{"formula": "Y3Mg3IrCuAl", "sg": "P-6", "xc": "DFT (r2SCAN)", "states at Fermi level with spin-orbit coupling [per eV per atom]": 0.74, "cohesive energy with spin-orbit coupling [eV/atom]": 3.90}